DFT results

formula; space group; system; method; surface energy γ [J m⁻²]
WCuBa2O6(001) surface; I4/mmm; top layer half a layer of Ba, then O; DFT-r2SCAN; 1.01
Pt2BaSi2(110) surface; C2/c; top layer Ba, then Si; DFT-r2SCAN; 0.95
Na2TeO3(011) surface; P21/c; top layer O, then Te; DFT-r2SCAN; 0.24
K2SrNb6Cl18; R-3; (01-12) surface, ending in Cl over K, 2 Cl and Nb; DFT-r2SCAN; 0.18
olivine-type Ca2GeS4(100) surface; -; top layer Ca, then 2 S; r²SCAN+rVV10; 0.69
δ-Al3Pd2(01-11) surface; -; top layer Al, then Pd; DFT-r2SCAN; 1.37
Ag2S(102) surface; Cmcm; top layer Ag2S, then Ag2S; DFT-r2SCAN; 0.31
Ga4Ba(101) surface; I4/mmm; top layer half a layer of Ba, then Ga; DFT-r2SCAN; 0.82
C7H3AgN2O6(011) surface; P21/c; top layer O (out of CO2), then O (out of C3O2), N, O, CH, H, CON, C, H, C3O (out of C3O2), CO (out of CO2) and CNH; r²SCAN+rVV10; 0.21
AlInCaS4(010) surface; Cmcm; top layer 2 S, then InAl; DFT-r2SCAN; 0.39
RhSbP; P21/c; (001) surface, ending in Sb over P; DFT-r2SCAN; 1.19
NiSi3P4(102) surface; I-42m; top layer NiSi3P4, then NiSi3P4; DFT-r2SCAN; 0.88